With OFR2, we obtain for NbW₃Se₆Te₂ [#156] a D(E) averaged from about 0.4 eV below to about 0.4 eV above EF of 0.268 states/eV per atom.

With DFT-PBEsol, we obtain for HfIrAu [#63] (remark: without LO-TO splitting) a highest-frequency Γ mode without LO–TO splitting of 202 cm^-1.

With DFT-HSE06, we obtain for Sc₂PdSb₃ [#115] ((001)-plane biaxial strain: -0.75%) a theoretical electronic band gap of 0.00 eV.

With DFT-HSE06, we obtain for PuAl₃ [#166] (remark: not the ground state) a theoretical electronic band gap of 0.00 eV.

With DFT (LDA), we obtain for C₈H₉NOS [#2] (at a pressure of 1.5 GPa) (remark: doubtful) a me* of 2.81 m_0.

With PET-MAD-S 1.6 (machine-learned potential), we obtain for TaNi₂B₄ [#71] (at a pressure of 1.5 GPa) a V/N of 8.4 A^3/atom.

Calculations on Pb3Au2Zn2P4 [P-3m1] (+2.4% shear strain between [11-20] and [0001]) with WC yield a D(E) averaged from about 0.4 eV below to about 0.4 eV above EF of 0.199 states/eV per atom.

With DFT-HSE06, we obtain for Mo2O2ICl7 [P1] (+1.5% biaxial strain in the (100) plane, other dimensions held) a theoretical electronic band gap of 1.30 eV.

With r2SCANh, we obtain for PdTe2Br6 [P-1] (at 8 GPa) a theoretical minimum direct band gap of 1.804 eV.

With WC, we obtain for VTi2Si3C6 [P3m1] (at 2 GPa) a V/N of 11.3 A^3/atom.

Calculations on LaLu₂O₄ [#63] with DFT-r2SCAN yield an enthalpy of formation of -3.54 eV atom⁻¹.

Calculations on Y2S2Se [Immm] with DFT-r2SCAN yield a V/N of 27.6 A^3/atom.